Calculated properties

[HSE06] InGaZnO4 [P2/m, monoclinic], Zn vacancy paired with substitutional Al on the Zn site, Ga and Zn ordered in rows, charge 0, spin 1/2, about C1 symmetry, nucleus: O with 1 Ga at 1.90 Å and 1 Zn at 2.00 Å, with the most spin (remark: this charge is never the stable one): principal ¹⁷O hyperfine value (smallest in size) = 78.7 MHz, principal ¹⁷O hyperfine value (middle in size) = 79.6 MHz, principal ¹⁷O hyperfine value (largest in size) = -297 MHz, core-polarization part of the isotropic ¹⁷O hyperfine coupling = 108 MHz
[HSE06] low quartz (SiO2), interstitial H atom paired with substitutional Sn on the Si site, charge 0, spin 1/2, about C1 symmetry, nucleus: O with 2 Si at 1.62 Å, 2.97 Å from the atom with the most spin: principal ¹⁷O hyperfine value (smallest in size) = -47.4 MHz, principal ¹⁷O hyperfine value (middle in size) = -47.6 MHz, principal ¹⁷O hyperfine value (largest in size) = -67.8 MHz, core-polarization part of the isotropic ¹⁷O hyperfine coupling = 4.53 MHz
[HSE06] monoclinic HfO2 [P21/c], C on O's site, charge -1, spin 1/2, on the O site with 4 Hf at a mean 2.20 Å, about C1 symmetry, nucleus: O with 4 Hf at 2.12 to 2.29 Å, 2.68 Å from the atom with the most spin (remark: this charge is never the stable one): principal ¹⁷O hyperfine value (smallest in size) = -12.7 MHz, principal ¹⁷O hyperfine value (middle in size) = -12.9 MHz, principal ¹⁷O hyperfine value (largest in size) = -28.7 MHz, core-polarization part of the isotropic ¹⁷O hyperfine coupling = 4.01 MHz
[HSE06] α-Al2O3 [R-3c], interstitial Cu, charge +2, spin 1/2, about Ci symmetry, nucleus: O with 4 Al at 1.89 to 2.08 Å and 1 Cu at 2.06 Å, 2.06 Å from the atom with the most spin, mean of 2 alike: principal ¹⁷O hyperfine value (smallest in size) = 2.86 MHz, principal ¹⁷O hyperfine value (middle in size) = 4.58 MHz, principal ¹⁷O hyperfine value (largest in size) = 4.77 MHz, core-polarization part of the isotropic ¹⁷O hyperfine coupling = -0.44 MHz